First-principles data

Calculations on Cu3AlGa2Te6 (space group Cm, #8) (Cm ordering, 53% unlike pairs) with HSE06 (remark: doubtful: it includes the strain energy of another functional's geometry) yield an E − E(P31m ordering) of -55.58 meV atom⁻¹.